Compound; Space group; Case; Method; Remark; Result
(100) GeIn4S3 surface; #139; film 11.2 angstroms in thickness; GGA-PBEsol; -; specific surface energy 0.35 J/m^2
Cu10MgSr; #47; neutral interstitial Cu, 24-atom supercell, referenced to the pure elements; r²SCAN+SOC; doubtful: it includes the strain energy of another functional's geometry; defect formation enthalpy ΔHf 0.19 eV
ordered TiW0.5Mo0.5Te4; #25; Mo-site Nb, on 1 of 4 sublattice sites; rVV10; -; energy of substitution -0.69 eV
(11-20) ordered Ta0.5Nb0.5W2 surface; #164; film 9.0 angstroms in thickness; SOGGA; doubtful: it includes the strain energy of another functional's geometry; specific surface energy 3.43 J/m^2
BiInS4Zn; #74; neutral Zn vacancy, 28-atom supercell, referenced to the pure elements; GGA-PBEsol; -; defect formation enthalpy ΔHf 2.58 eV
SnZnSeTe; Cm; neutral Te vacancy, 36-atom cell; r²SCAN+rVV10; -; "mean outward NN displacement Δr around the defect 0.505 angstrom; maximum displacement of a host atom from its unrelaxed position 0.893 angstrom"
Al2Zn13; #166; neutral Zn vacancy (6-fold site), supercell of 30 atoms; optPBE-vdW; -; DOS within ~0.4 eV of EF 0.348 states/eV per atom
Ta2Mo; P-3m1; neutral C interstitial, 36-atom cell, Ta-rich; PET-OMAD-S (machine-learned potential); -; defect formation enthalpy ΔHf -0.56 eV
GeMgTa; #129; -; PET-OMat-S (machine-learned potential); without LO-TO splitting; top zone-centre optical mode 265 cm-1
MgTiPd14; P4/mmm; -; r2SCAN meta-GGA; -; DOS within ~0.4 eV of EF 0.993 states/eV per atom
(010) GeLaRh surface; #12; film 8.8 angstroms in thickness; HSE06 hybrid DFT; -; calculated electronic band gap 0.00 eV
CN4VZr4; #107; -; HSE06 hybrid DFT; -; "DOS within ~0.2 eV of EF 0.215 states/eV per atom; spin polarisation in the vicinity of the Fermi level 9.41 %; largest on-site spin moment 2.052 μ_B"